Simulation summary

1. trigonal Mg$_3$SeTe$_2$ in P3m1, No. 156, (0001) biaxial strain, ε = +0.5%: DFT (LDA) energy difference ΔE with respect to the unstrained lattice 0.391 meV/atom, avg. in-plane stress (+ = tension) 0.405 GPa